crystal, system, theory, remark, O K-edge σ_abs at peak 1 of 2 [Mb], oxygen K-edge photoabsorption cross section at peak 2 of 2 [Mb]
amorphous 1:4:1 indium-gallium-zinc oxide, "O atom (neighbours In at 2.08 Å (which has 5 O), In at 2.12 Å (5 O), In at 2.12 Å (6 O); 2.32 Å from the defect) at an O vacancy (charge +2; the missing O was bonded to 3 In and 1 Ga; nearest metals In at 2.4 Å, In at 2.5 Å, In at 2.5 Å, Ga at 2.5 Å and Ga at 3.2 Å), convolved with a 1 eV broadening function, energies calibrated on the observed peak of ZnO", LAK with a full core hole on r²SCAN geometries, not checked against measurements; a learned potential made the glass; includes a lasting rearrangement of the glass, 1.40, 0.68